When Ga6P3As2Sb (Pmm2) is calculated with DFT (PBEsol) (remark: doubtful), the average ε$_∞$ is 13.09, the average lattice thermal conductivity at 300 K is 21.02 W m-1 K-1, the directionally averaged lattice thermal conductivity at 300 K without isotope scattering is 21.49 W m-1 K-1 and the direction-averaged n(0) is 3.618.
When tetragonal Ag1 As1 Na2 O4 (I-4, #82) is calculated with r2SCAN meta-GGA, the average ε$_∞$ is 3.063, the direction-averaged n(0) is 1.750 and the n$_e$ − n$_o$ is -0.040.
In the lab, SiO2 (phase not stated) shows an electronic permittivity of 2.3 (from n squared) and a size of the birefringence of 0.009. In the lab, SiO2 (quartz) shows a refractive index of 1.544 (white light). When SiO2 (I-4) is calculated with r2SCAN meta-GGA, the average ε$_∞$ is 2.064, the direction-averaged n(0) is 1.437 and the n$_e$ − n$_o$ is 0.002.
When MgPb4Se2S3 (Imm2) is calculated with DFT (PBEsol) (remark: doubtful), the average ε$_∞$ is 15.82 and the direction-averaged n(0) is 3.978.